Computed values

When MgLa<sub>2</sub>SiO<sub>6</sub> (space group R-3) is calculated with r2SCAN (remark: without LO-TO splitting), the maximum zone-center phonon frequency (no LO-TO splitting) is 772 1/cm. When ZrSn<sub>2</sub>S<sub>5</sub>Se (space group P3m1) (-1.6% biaxial strain in the (0001) plane) is calculated with HSE06+D3(BJ) (remark: without LO-TO splitting), the maximum zone-center phonon frequency (no LO-TO splitting) is 383 1/cm. When HfSc<sub>2</sub>Ru<sub>3</sub> (space group P4/mmm) is calculated with MACE-MPA-0 (machine-learned potential) (remark: without LO-TO splitting), the maximum zone-center phonon frequency (no LO-TO splitting) is 274 1/cm. When TaRhCoZn (space group I-4m2) (at 5 GPa) is calculated with r2SCAN (remark: without LO-TO splitting), the maximum zone-center phonon frequency (no LO-TO splitting) is 241 1/cm. When Na<sub>2</sub>Cu<sub>2</sub>ZrTe<sub>4</sub> (space group C2/m) is calculated with PBEsol (remark: without LO-TO splitting), the maximum zone-center phonon frequency (no LO-TO splitting) is 198 1/cm. When Ca<sub>3</sub>SSe<sub>2</sub> (space group P-3m1) (at 1 GPa) is calculated with PBEsol (remark: without LO-TO splitting), the maximum zone-center phonon frequency (no LO-TO splitting) is 291 1/cm. When TiMoRu6 (space group P4/mmm) is calculated with PBEsol (remark: without LO-TO splitting), the maximum zone-center phonon frequency (no LO-TO splitting) is 230 1/cm. We ran optPBE-vdW on Cs<sub>2</sub>NaHgF<sub>6</sub> (space group Fm-3m) (at 4 GPa) (remark: without LO-TO splitting) and found that its maximum zone-center phonon frequency (no LO-TO splitting) is 438 1/cm. We ran r2SCAN on Sc<sub>2</sub>InC (space group R3m) (remark: without LO-TO splitting) and found that its maximum zone-center phonon frequency (no LO-TO splitting) is 515 1/cm. We ran HSE06 on Hf2TiN (space group Cmmm) (remark: without LO-TO splitting) and found that its maximum zone-center phonon frequency (no LO-TO splitting) is 681 1/cm. We ran MACE-MPA-0 (machine-learned potential) on MnCoRhSn (space group Pmmm) (remark: without LO-TO splitting) and found that its maximum zone-center phonon frequency (no LO-TO splitting) is 240 1/cm. We ran WC on LiLuSTe (space group P3m1) (remark: without LO-TO splitting) and found that its maximum zone-center phonon frequency (no LO-TO splitting) is 403 1/cm. When Pt5GaP (space group P4/mmm) (on the lattice of Pt5SnP) is calculated with PET-OMat-S (machine-learned potential) (remark: without LO-TO splitting), the maximum zone-center phonon frequency (no LO-TO splitting) is 308 1/cm. We ran r2SCAN on CuAgCoBr4 (space group I-4) (+3% uniaxial strain along [110]) (remark: without LO-TO splitting) and found that its maximum zone-center phonon frequency (no LO-TO splitting) is 235 1/cm. When Cs<sub>2</sub>MgH<sub>4</sub> (space group I4/mmm) is calculated with PET-MAD-S 1.6+D3(BJ) (machine-learned potential) (remark: without LO-TO splitting), the maximum zone-center phonon frequency (no LO-TO splitting) is 1121 1/cm. When alpha-Bi<sub>2</sub>SeO<sub>5</sub> is calculated with rVV10 (remark: without LO-TO splitting), the maximum zone-center phonon frequency (no LO-TO splitting) is 744 1/cm. When RuNiZnGa (space group F-43m) is calculated with PET-OMat-S (machine-learned potential) (remark: without LO-TO splitting), the maximum zone-center phonon frequency (no LO-TO splitting) is 225 1/cm. We ran PET-OMAD-S (machine-learned potential) on HgZn<sub>2</sub>Sn<sub>2</sub>Te<sub>5</sub> (space group Imm2) (remark: without LO-TO splitting) and found that its maximum zone-center phonon frequency (no LO-TO splitting) is 129 1/cm. We ran HISS on Hf<sub>3</sub>C<sub>2</sub>N (space group I4/mmm) (remark: without LO-TO splitting) and found that its maximum zone-center phonon frequency (no LO-TO splitting) is 666 1/cm. When TaZr<sub>2</sub>Mn (space group Immm) is calculated with MACE-MPA-0 (machine-learned potential) (remark: without LO-TO splitting), the maximum zone-center phonon frequency (no LO-TO splitting) is 215 1/cm. We ran r²SCAN+D4 on LiLa2CuO2S2 (space group P-4m2) (+0.8% biaxial strain in the (100) plane) (remark: without LO-TO splitting) and found that its maximum zone-center phonon frequency (no LO-TO splitting) is 487 1/cm. We ran PBEsol on Nb<sub>4</sub>CN (space group C2/m) (remark: without LO-TO splitting) and found that its maximum zone-center phonon frequency (no LO-TO splitting) is 652 1/cm. We ran HSE06 on HfZrMoNi (space group P4mm) (remark: without LO-TO splitting) and found that its maximum zone-center phonon frequency (no LO-TO splitting) is 223 1/cm. We ran MACE-MPA-0 (machine-learned potential) on CuNi2Co3 (space group P4/mmm) (remark: without LO-TO splitting) and found that its maximum zone-center phonon frequency (no LO-TO splitting) is 252 1/cm.